Simulation summary

Formula, Space group, System, Method, Remark, Result
"loss of one I atom from adsorbed SiI2 to the surface, forming SiI* and I*, on Si-terminated Mo3Si(110)", -, -, optB88-vdW//rev-vdW-DF2, not checked against measurements, reaction energy (each species adsorbed separately) 0.04 eV
the aqueous equilibrium [Zn(NH3)(H2O)5]²⁺ + NH3 ⇌ [Zn(NH3)2(H2O)4]²⁺ + H2O, -, -, PBE0-D3(BJ)/SMD//B3LYP-D4 with 12 explicit outer waters, the same calculation in ωB97M-V/SMD missed its lab check; the method's mean absolute error on like measurements is 2.2 log units, log10 of the binding constant at 25 °C 4.3
t-ZrO2, -, Zr-site Ag (AgZr), HSE, less sure for a partly filled d or f shell; a charge may not be stable; the host's gap may be too narrow, transition level above valence band (+1/0) 1.19 eV; transition level below conduction band (+1/0) 4.55 eV; transition level above valence band (0/-1) 1.22 eV; transition level below conduction band (0/-1) 4.52 eV
perovskite-type SrTiO3 in which aluminum replaces 1 of the titanium atoms and fluorine replaces 1 of the oxygen atoms in 8 formula units, -, "most stable configuration found, fully relaxed, P1 symmetry, pseudocubic a ≤ b ≤ c, clamped single-domain values at 0 K", GGA-PBEsol, "the same calculation in r2SCAN+rVV10 missed its lab check; the cell is polar, so this may be a frozen ferroelectric's response; its symmetry isn't settled; omits the quantum motion that keeps real SrTiO3 non-polar", "permittivity between fields of ±1 MV/cm (along a) 142; polarization induced by 1 MV/cm (along a, in the stiffer sense) 11.20 μC/cm²; energy density stored at 1 MV/cm (along a, in the stiffer sense) 4.54 J/cm³; polarization induced by 1 MV/cm (along a, in the softer sense) 13.76 μC/cm²; energy density stored at 1 MV/cm (along a, in the softer sense) 5.13 J/cm³"
"Cu2O(100) with bridging OH at an areal density of 5.6/nm², standing in for copper's native oxide", -, "reaction Hf(NO3)4 → Hf(NO3)3* + NO3*, surface cell area 1.43 nm², p = 10 Pa", transition-state theory on optB88-vdW//r2SCAN+rVV10, r2SCAN+rVV10 missed its lab check on sticking probabilities; with estimated vibrations, log10 of the rate constant of the reaction from the adsorbed state in s⁻¹ (250 °C) 0.5
melt-quenched amorphous InGaZnO4 (quench rate 270 K/ps), -, "O atom (bonded to 1 In and 3 Zn; 3.92 Å from the defect) at an O vacancy (charge 0; the missing O was bonded to 1 In and 3 Zn; nearest metals In at 1.4 Å, Zn at 1.7 Å, Zn at 2.1 Å, Zn at 2.4 Å and Ga at 3.7 Å)", LAK on r2SCAN geometries, such values missed their lab check; a learned potential made the glass, quadrupole coupling C_Q of ¹⁷O 2.64 MHz
antipolar orthorhombic (Pbca) HfO2 with Mn on 3.12% of the cation sites and compensating vacancies on 1.56% of the O sites, -, "stress-free, one quasi-random Hf31MnO63 cell", HSE06 on r2SCAN+rVV10 geometries, not checked against measurements, calculated band gap (counting any defect levels) 3.87 eV
polar orthorhombic (Pca21) Hf0.5Zr0.5O2 with Ti on 18.8% of the cation sites, -, "stress-free, one quasi-random Hf13Zr13Ti6O64 cell, uniform polarization reversal with oxygen crossing the cation planes, through Pbcm", GGA-PBEsol, the same calculation in r2SCAN+rVV10 missed its lab check; real films switch at far lower fields, intrinsic coercive field from the path's steepest slope (forward) 13.1 MV/cm; intrinsic coercive field from the path's steepest slope (backward) 13.2 MV/cm
gas-phase electron-impact dissociative ionization e + SiFCl2I → SiFClI⁺ + Cl + 2e, -, -, B2GP-PLYP-D3(BJ)//ωB97X-D3(BJ), not checked against measurements, thermochemical threshold energy at 0 K 12.37 eV
aqueous C2H8NO⁺, -, "singlet, protonated at alcohol O and amine N; ligand, in any protonation state: ethanolamine", ωB97M-V/SMD//B3LYP-D4 with 12 explicit outer waters, -, mean total intrinsic atomic orbital charge on the outer waters 0.12 e
GaAl7N8, Cm, "Ta on Al's site, an ordered alloy, on the 4b site with 4 N neighbours at a mean 1.89 Å", r2SCAN with HSE06 band edges, -, zero phonon line (hole capture at charge +1) 3.39 eV; relaxation energy (hole capture at charge +1) 0.79 eV; mean phonon energy (hole capture at charge +1) 86 meV; lower bound on the Huang Rhys factor (hole capture at charge +1) 9.2; classical barrier to nonradiative capture (hole capture at charge +1) 2.14 eV; emission width at 300 K (hole capture at charge +1) 0.63 eV
EI fragmentation NO + e⁻ → O⁺ + N + 2e⁻ in the gas phase, -, -, PBE0-D3(BJ)//ωB97X-D3(BJ), not checked against measurements, thermochemical threshold energy at 0 K 20.34 eV
NO adsorbed on Hf/N-terminated HfN(100), -, 1.03 nm² surface supercell, r2SCAN+rVV10//rev-vdW-DF2, "not checked against measurements; the surface itself rearranges; may be too high, as it was run without spin", mean adsorption energy per adsorbate (negative if bound) (6.8 per nm²) -2.90 eV
a-InGaZnO (In:Ga:Zn = 5:1:6), -, "In atom (bonded to 5 O; 2.49 Å from the defect) at an O vacancy holding two H (charge +2; as one H on metal and a hydroxyl; the missing O was bonded to 3 In; nearest metals In at 2.0 Å, In at 2.3 Å, In at 2.6 Å, In at 2.9 Å and In at 3.3 Å)", LAK on r2SCAN geometries, "such values missed their lab check, which had only other elements; a learned potential made the glass", quadrupole coupling C_Q of ¹¹⁵In 207 MHz
gaseous WCl5(PMe3)⁻, -, "triplet, anion of: pentachloro(trimethylphosphine)tungsten", r2SCAN-D4//ωB97X-D3(BJ), "the singlet is spin-contaminated, so the true gap is probably about twice this", electronic energy of the singlet relative to the triplet 0.29 eV
SiF2N(CH3)2* dissociation to SiFN(CH3)2* + F* on the NiSi(111) surface exposing both Ni and Si, -, -, harmonic transition-state theory on rev-vdW-DF2, "this method missed its lab check on barriers; the surface itself rearranges; no saddle, as the path falls straight to the products", "log10 of the backward rate constant in s⁻¹ (300 °C, per site at unit coverages) 5.0"